DFT results

When the second transition state for Sn–O bond cleavage by aqueous F⁻ in the SnO2 cluster model Sn(OH)3-OSn(OH)3 (3 further explicit waters, etchant at 1 mol/L, a path on which the metal first binds the new group; at this point: Sn-O breaks) is calculated with ωB97M-V/SMD//B3LYP-D4, the Sn-O WBO (bond to leaving group) is 0.07, the charge of the central Sn in Knizia's intrinsic atomic orbital scheme is 1.98 e and the IAO partial charge of the leaving oxygen atom is -0.72 e.